Simulation summary

## AlGaNP (space group #1)
LDA results
remark: doubtful: it includes the strain energy of another functional's geometry
energy of mixing from Al2NP and Ga2NP in the R3m structure: -22.43 meV/atom